Computed values

Formula; Space group; Theory; Lattice parameter a [Å]; Cell length b [Å]; c-axis lattice parameter [Å]; Density ρ [g/cm³]; Mean nearest-neighbour (NN) spacing [Å]
La2Al2Ge; Cmcm; DFT-r2SCAN; 4.162; 26.99; 4.600; 5.198; 2.848